| Formula | Symmetry | Case | Theory | Remark | Result |
|---|---|---|---|---|---|
| α-cristobalite SiO2(101) slab with single (Q3) silanols at a coverage of 4.9 nm⁻² | - | O atom (in C3H7O2Si; bonded to C and Si) of the adsorbed product of the step O-SiMe2(NMe2)* + HCOOH → O-SiMe2(O2CH)* + HNMe2 (earlier: SiMe2(NMe2)2 binds at O-H and loses NMe2 as HNMe2), at a coverage of 0.61/nm² | PBEsol ΔSCF on r²SCAN+rVV10 geometries | not checked against measurements; the product may have lower forms | O 1s CLS vs. C-bonded O in gas-phase HCOOH 0.60 eV |
| Σ61 (954)[-111] symmetric tilt grain boundary in fcc Al | - | - | GGA-PBEsol | not checked against measurements | work of separation, W_sep 1.71 J m-2 |
| baddeleyite-type HfO2 | - | interstitial Li atom (Li_i), charge 0, spin 1/2, about C1 symmetry, nucleus: Hf with 7 O at 2.05 to 2.26 Å, 5.62 Å from the atom with the most spin | HSE | hardly checked against measurements for such a metal; this charge is never the stable one; the orbital term is left out, and may be large; the isotropic part lacks core polarization | ¹⁷⁷Hf HFC principal value Aii (lowest in magnitude) 16.2 MHz; intermediate-magnitude principal value of the ¹⁷⁷Hf hyperfine tensor 17.2 MHz; principal component of A(¹⁷⁷Hf) with the largest absolute value 17.6 MHz |
| bare GaAs(110) | - | band of the Hf-Cl stretch of Cl bonded to Hf (the higher in wavenumber of 2 such; one mode per cell) at the reacting site after the step HfCl4 → HfCl3* + Cl*, lateral cell size 1.4 nm² | rev-vdW-DF2 | the product may have lower forms | avg. bond length (stretching bonds) 2.296 Å |
| gas-phase formation of WHCl5 and SiH3SiH2Cl from WCl6 and Si2H6 via ligand exchange | - | - | transition-state theory with Eckart tunneling on PW6B95-D3(BJ)//ωB97X-D3(BJ) | not checked against measurements; part of the path wasn't followed, so the barrier may be higher | log10 rate constant (cm3 molecule-1 s-1, 100 °C, high-P limit) -25.2; log10 rate constant (cm3 molecule-1 s-1, 200 °C, high-P limit) -22.8; log10 rate constant (cm3 molecule-1 s-1, 300 °C, high-P limit) -21.2; log10 rate constant (cm3 molecule-1 s-1, 400 °C, high-P limit) -20.0 |
| gas-phase dissociative ionization e⁻ + Mo(CO)5(PMe3) → Mo(CO)4(PMe3)⁺ + CO + 2 e⁻ | - | - | B2GP-PLYP-D3(BJ)//ωB97X-D3(BJ) | not checked against measurements | thermochemical reaction threshold ΔE(0 K) 9.27 eV |
| amorphous InGaZnO_x (In/Ga/Zn molar ratio 3/1/1) | - | In atom (bonded to 6 O at 2.10 to 2.51 Å), non-defective cell, melt-quench realization 2 | r²SCAN | such values missed their lab check, which had only other elements; a learned potential made the glass | quadrupole coupling constant C_Q of ¹¹⁵In -233 MHz; electric-field-gradient (EFG) asymmetry η 0.57 |
| Sn substituting for Ni at the (110) twin boundary in MnP-type NiSi | - | 1.47 solute atoms per nm² | r²SCAN | - | shortest Sn-Si contact 2.57 Å; shortest Sn-Ni contact 2.63 Å; QTAIM (Bader) atomic charge of the Sn solute 0.38 e; additional expansion perpendicular to the boundary plane vs. the clean boundary 0.19 Å |
| an O vacancy in amorphous In-Ga-Zn oxide (In:Ga:Zn = 1:3:6) | - | Fermi level at the conduction band minimum, against ½O2 | DD-PBE0 | a learned potential made the glass; not checked against measurements | standard deviation over samples of the formation energy at the most stable site, charge +2 0.24 eV; standard deviation over samples of the formation energy at the most stable site, charge 0 0.15 eV |
| dissociation of adsorbed CH3CCH into adsorbed CH3CC and an adsorbed H atom on Ni-terminated δ-Ni2Si(100) (axes b < a < c) | - | - | rev-vdW-DF2 | - | d(C–H) at the transition state for the bond being cleaved 1.88 Å; absolute value of the transition-state imaginary frequency, frozen slab 546 cm⁻¹; net QTAIM charge on the adsorbate in the transition state -1.02 e; zero-point energy correction to the forward activation energy -0.16 eV |
| gas-phase dissociation NHSiMe3 → (CH3)3SiN + H | - | parent molecule: trimethylsilylaminyl radical | r²SCAN-D4//ωB97X-D3(BJ) | not checked against measurements | energy required to break the bond at T = 0 K 4.06 eV |
| *BHF → *BH + *F over Rh(211) | - | - | optB88-vdW//rev-vdW-DF2 | not checked against measurements | ΔE of reaction with adsorbates at infinite separation -0.18 eV |
| HfO2 in the polar orthorhombic phase (space group Pca2_1, No. 29) with uncompensated V_O on 3.12% of O sites | - | polarization flipped uniformly in a stress-free Hf32O62 cell, polar layers and nonpolar spacers trading roles | r²SCAN+rVV10 | - | average displacement of the anions with respect to the cations 0.578 Å; effective charge per anion over the polarisation reversal path -2.01 e |
| CaPtGa | Pnma | r2SCAN structure, axes b < a < c | GGA-PBEsol | - | ballistic conductance per unit area across the (001) plane 0.398 ×10¹⁵ S/m²; ballistic conductance per unit area across the (100) plane 0.501 ×10¹⁵ S/m²; ballistic conductance per unit area across the (010) plane 0.632 ×10¹⁵ S/m²; ballistic conductance per unit area across the (110) plane 0.631 ×10¹⁵ S/m²; ballistic conductance per unit area across the (101) plane 0.471 ×10¹⁵ S/m²; ballistic conductance per unit area across the (011) plane 0.580 ×10¹⁵ S/m² |
| reaction Mo(acac)3(g) + 15/2 CH3CH(CH3)OH(g) → Mo(s) + 15/2 CH3C(CH3)O(g) + 2 CH3CHO(g) + 4 CO(g) + 7 CH4(g) | - | acac: acetylacetonate | RPBE//rev-vdW-DF2 | this method missed its lab check, putting depositions too far uphill | ZPE-uncorrected reaction energy (electronic energies only) 2.38 eV; reaction free energy ΔG(T = 200 °C, pi = 1 bar for each gas) -8.32 eV; reaction free energy ΔG(T = 300 °C, pi = 1 bar for each gas) -10.27 eV; reaction free energy ΔG(T = 400 °C, pi = 1 bar for each gas) -12.20 eV |
| 3C-SiC (F-43m) with Ge on 6.25% of the C sites (3.0×10²¹ cm⁻³) | - | periodic array of neutral dopants, at the undoped r2SCAN lattice, no spin-orbit coupling | HSE06 on r²SCAN geometries | not checked against measurements | mean energy of the Ge p level in the valence band (above the valence band edge) -0.57 eV; bottom of the Ge p level in the valence band (above the valence band edge) -0.64 eV; top of the Ge p level in the valence band (above the valence band edge) -0.45 eV; filling of the Ge p level in the valence band 100 %; share on Ge of the Ge p level in the valence band 29 % |
| CH3O* decomposition to HCHO* + H* over Mo/N-terminated β-Mo2N(001) | - | - | RPBE//rev-vdW-DF2 | - | forward activation barrier from the adsorbed reactant 0.92 eV |
| polar Pca2₁ phase of ZrO2 with 6.25 cat.% Fe and compensating vacancies on 1.56% of O sites | - | σ = 0, Zr30Fe2O63 SQS (one configuration), monodomain, direction 1 = longest axis, direction 3 = +P defined from the fluorite structure | r²SCAN | not checked against measurements | e33 -1.18 C/m²; e31 -1.80 C/m²; e32 -1.83 C/m²; e15 -0.26 C/m²; e24 0.82 C/m² |
| bare W(110) surface | - | C atom (bonded to 2 O, and to 2 W of the surface) of intact adsorbed CO2, at a coverage of 0.88/nm² | PBEsol ΔSCF on r²SCAN+rVV10 geometries | not checked against measurements; at best metastable, as a reacted form is lower | EB(C 1s) + Φ(adsorbate-free surface) − EB(C 1s of C bonded to 2 O in gas-phase CO2) -6.52 eV |
| amorphous In-Ga-Zn oxide (In:Ga:Zn = 5:1:3) | - | In atom (neighbours O at 2.03, 2.10, 2.25 and 2.26 Å; H at 1.85 Å; nearest metal Zn at 3.10 Å; 1.85 Å from the defect) at an O vacancy holding one H (charge +1; as H on metal; the missing O was bonded to 3 In and 1 Zn; nearest metals In at 1.9 Å, In at 2.5 Å, In at 2.5 Å, Zn at 2.6 Å and In at 3.3 Å) | LAK on r²SCAN geometries | such values missed their lab check, which had only other elements; a learned potential made the glass; includes a lasting rearrangement of the glass | quadrupole coupling constant C_Q of ¹¹⁵In -269 MHz; electric-field-gradient (EFG) asymmetry η 0.50 |
| Sc-doped layered hexagonal AlN (16.7% of cation sites, layers held flat) | - | in-plane cell vectors of the wurtzite phase's (0001) plane scaled by -2% biaxial strain, one special quasi-random Al40Sc8N48 cell | r²SCAN+rVV10 | the same calculation in HSE06 missed its lab check | theoretical band gap (counting any defect levels) 2.48 eV |
| low-density a-InGaZnO4 (ρ = 5.24 g/cm³) | - | O atom (neighbours Ga at 1.86 Å (which has 3 O), Zn at 1.87 Å (4 O), In at 2.06 Å (6 O); 2.84 Å from the defect) at an O vacancy (charge 0; the missing O was bonded to 1 In, 1 Ga and 1 Zn; nearest metals Ga at 1.4 Å, Zn at 1.8 Å, In at 2.2 Å, Zn at 3.0 Å and In at 3.5 Å) | LAK ΔSCF on r²SCAN geometries | not checked against measurements; a learned potential made the glass | O 1s BE shift vs. mean O BE of the defect-free film -0.43 eV |
| β-Si3N4 | - | interstitial Pt atom (Pt_i), charge-state-specific ground-state geometry | HSE | not checked against measurements | relaxation volume in charge state -2 with the Fermi level at the valence band maximum 4.2 Å3; ΔV_rel (q = -2, EF = EC) -0.3 Å3; ∂E^f/∂ε_biax, (001) plane, tensile ε > 0, q = -2, EF = VBM -17 meV/%; slope of defect formation energy vs. tensile strain, uniaxial stress along [100], charge -2, Fermi level at the valence band edge -5 meV/% |
| a single Ta adatom on Cu(100) | - | - | RPBE | the same calculation in r2SCAN+rVV10 missed its lab check on barriers; functionals disagree on its spin | lowest hopping diffusion barrier 0.719 eV; Ea for exchange with a surface atom 0.430 eV |
| sinoite (Si2N2O) | - | interstitial Ga atom (Ga_i), lowest-energy state along the hop path | GGA-PBEsol | not checked against measurements | relaxation volume in charge state +1 with the Fermi level at the valence band maximum 7.1 Å3; ΔV_rel (q = +1, EF = EC) 17.5 Å3 |
| individual Sb atom on a free-standing 1H-TaS2 membrane with a single-atom Ta vacancy | - | relaxed adsorption geometry | rev-vdW-DF2 | - | Bader charge on the Sb atom 1.07 e; Hirshfeld spin moment of Sb 0.00 μ_B; total magnetisation 0 μ_B; closest Sb–S distance 2.48 Å |
| B-Ta2O5 | C2/c | Ag on Ta's site | HSE | - | shortest Ag–O separation, defect charge +4 1.93 Å; displacement of Ag from the lattice site in charge state +4 0.30 Å; shortest Ag–O separation, defect charge +3 1.94 Å; displacement of Ag from the lattice site in charge state +3 0.29 Å; shortest Ag–O separation, defect charge -2 2.04 Å; displacement of Ag from the lattice site in charge state -2 0.10 Å |
| hydroxylated wurtzite ZnO(0001), with 5.6 bridging OH per nm² | - | reaction O-H* + WF6 → O-WF5* + HF (first ligand exchange), 1.08 nm² cell | r²SCAN+rVV10 | this method missed its lab check on barriers; a higher saddle may lie on the way; the polar slab has an unscreened field | ETS relative to separated reactants -1.35 eV; reverse barrier from the adsorbed products 1.16 eV |
| the aqueous half-reaction [Cu(NO2)(H2O)5]⁺ + e⁻ ⇌ [Cu(NO2)(H2O)3] + 2 H2O | - | ligand, in any protonation state: nitrite | r²SCAN-D4/SMD//B3LYP-D4 with 12 explicit outer waters | the method's mean absolute error on like measurements is 0.30 V | standard potential E° vs. SHE 0.11 V |
| adsorbed B2H6 on clean AlN(10-10) | - | coverage 1.08 per nm², reacted: 1 of its B on 1 N, 1 of its B on 1 Al, rearranged, and in the adsorbate 1 B-H bond opened | RPBE-D3//r²SCAN+rVV10 | not checked against measurements; other products may be lower | adsorption energy of the reacted state relative to the gas-phase molecule (negative if exothermic) -2.30 eV |
| Ni3Si | Pm-3m | missing Ni atom (VNi) | GGA-PBEsol | the same calculation in r2SCAN missed its lab check on diffusion in compounds | defect formation energy (effective), E_f^eff, for the on-stoichiometry crystal at 300 °C 1.58 eV |
| tetragonal perovskite TiPbO3 | - | Ta incorporated on the Pb sublattice (TaPb) | HSE | - | full width at half maximum of the emission band at 300 K for hole capture at charge +2 0.58 eV |